r²SCAN-D4/SMD//B3LYP-D4 with no outer waters gives the aqueous conversion of [WO2(C7H4O3)(OH)2]²⁻ (distorted octahedral, singlet, ligand bound by 1 carboxyl O and 1 phenolic O) to [WO3(C7H4O3)]²⁻ (trigonal bipyramidal, singlet, ligand bound by 1 carboxyl O and 1 phenolic O) (balanced by liquid water; ligand, in any protonation state: salicylate) (remark: not checked against measurements) a Gibbs energy change under standard-state conditions at 25 °C of 7.3 kJ/mol.

LAK on r²SCAN geometries predicts that an O atom (bonded to 3 In and 1 Zn; 2.96 Å from the defect) (the lower in coupling of 2 such) at an O vacancy with one H 3.8 Å away (charge -1; as H on metal; the missing O was bonded to 1 Ga and 2 Zn; the metals nearest to the vacant site are In at 1.6 Å, In at 1.8 Å, Zn at 1.9 Å, Zn at 3.5 Å and In at 3.6 Å) in amorphous phase of In-Ga-Zn-O with 5:1:3 cation stoichiometry (remark: such values missed their lab check; a learned potential made the glass; it may ionize in a larger cell; metals trap two of the electrons, and in HSE06 such forms are almost never as stable as charge +1) has a ¹⁷O quadrupole coupling C_Q (eQV_zz/h) of 0.76 MHz.

DFT (r2SCAN) predicts that an O vacancy near the interface of amorphous SiO2 on β-Ga2O3(-201) (3.8 Å into the β-Ga2O3 from interface 2, at a site bonded to 3 Ga) (remark: one site in one model; the same calculation in HSE06 missed its lab check) has a (+2/0) defect level above E_V of β-Ga2O3 of 1.79 eV.

hybrid DFT (HSE06) predicts that Si on Ge's site in free-standing monolayer GeSe (puckered) (remark: an unsure charge correction; a charge is only barely stable; such values missed their lab check) has a charge-state transition level (0/2-) referenced to the VBM of 1.84 eV, a charge-state transition level (0/2-) under the CBM of 0.07 eV and a charge-state transition energy E(0/-2) on the absolute vacuum scale of -3.27 eV.

LC-ωPBE-D3(BJ)/SMD//B3LYP-D4 gives aqueous-phase scission of the germanium–silicon bond in Ge(SiH3)(OH)2-SiH3 (a molecular model for SiGe) by the OH⁻ ion (extra explicit waters: 4, etchant: 1 M, mechanism: associative) (remark: this method missed its lab check) a ΔG_PC relative to isolated reactants (T = 25 °C) of -9.2 kJ/mol.

hybrid DFT (HSE06) gives a Li–Ti defect pair (Li_Ga–Ti_Ga) in beta-gallium sesquioxide (lowest-energy structure taken separately for each charge) (remark: the supercell may bias an open shell's anisotropy; not checked against measurements) a strain derivative of the formation energy in charge state 0 under tensile biaxial strain in the (001) plane of -68 meV/% and a strain derivative of the defect formation energy under uniaxial tension along [100], charge state 0 of -45 meV/%.

rev-vdW-DF2 predicts that *CH3CHC → *CH2CHC + *H over Pt(111) (remark: this method missed its lab check) has an E_a from the adsorbed reactant of 0.94 eV.

r²SCAN on r²SCAN+rVV10 geometries predicts that a C atom (in C2H5Cl3W; bonded to 2 H, C and W) of the adsorbed product of the step O-WCl4* + BEt3 → O-WEtCl3* + BEt2Cl (earlier: WCl5 binds at O-H and loses Cl as HCl) on α-cristobalite SiO2(101) surface with 4.9 single silanol groups per nm² (adsorbed at a surface density of 0.61 × 10¹⁴ per cm²) (remark: the product may have lower forms) has a net Bader charge of the carbon atom in the ground state of -0.34 e, a final-state Bader charge of C, including the core-hole charge of -1.15 e and a Bader electrons gained by the adsorbate upon core-hole creation (overestimates the charge transfer) of 0.16.

LAK on r²SCAN geometries gives an In atom (bonded to 5 O; 3.36 Å from the defect) at an O vacancy with one H 4.2 Å away (charge -1; as H on metal; the missing O was bonded to 1 In and 3 Zn; the metals nearest to the vacant site are Ga at 1.5 Å, In at 1.8 Å, Zn at 2.5 Å, Zn at 2.6 Å and Zn at 3.3 Å) in amorphous In-Ga-Zn oxide (In:Ga:Zn = 1:1:4) (remark: such values missed their lab check, which had only other elements; a learned potential made the glass; metals trap two of the electrons, and in HSE06 such forms are almost never as stable as charge +1) a ¹¹⁵In quadrupolar coupling constant C_Q of -159 MHz.

TASK predicts that C_O near the a-SiO2/a-InGaZnO4 interface (in the amorphous InGaZnO4, 2.5 Å away from interface 2) (remark: one site in one model; one charge is only metastable; the glass itself may hold the carrier; includes a wider rearrangement of the stack; its depth differs with its charge; the same calculation in HSE06 missed its lab check) has a +2/+1 CTL referenced to the VBM of amorphous InGaZnO4 of 3.46 eV.

DD-r²SCAN predicts that an interstitial N atom (N_i) in zinc blende carborundum (μ_tot(q = 0) = 1 μB, μ_tot(q = -1) = 0 μB) (remark: a lower electronic state was found; such values missed their lab check) has a vertical photoionisation energy for electron release from charge state -1 of 1.01 eV and an E_em for hole capture at q = -1 (vertical, if radiative) of 1.59 eV.

HISS predicts that a V_O–N pair near the Al2O3/Al0.25Ga0.75N(0001) heterointerface (amorphous Al2O3 on Al0.25Ga0.75N(000-1) (N face), interface no. 2, 1.1 Å from the interface into the Al2O3) (remark: one site in one model; the same calculation in HSE06 missed its lab check) has a +1/0 CTL relative to the Al0.25Ga0.75N VBM of 1.22 eV and a 0/-1 CTL relative to the Al0.25Ga0.75N VBM of 2.60 eV.